{"formula": "MnBiAsO5", "sg": "P-1, No. 2", "case": "Mn-site Cr (Cr_Mn), 1 of 4 replaced", "xc": "DFT-PBEsol", "total magnetic moment per cell [μB]": 1.002, "largest on-site spin moment [μB]": 4.158}
{"formula": "ScGa3Al3N7", "sg": "Cm, No. 8", "case": "N-site C (C_N) (site 3 of 7), 1 of 21 replaced", "xc": "DFT-PBEsol", "total magnetic moment per cell [μB]": 1, "largest on-site spin moment [μB]": 0.379}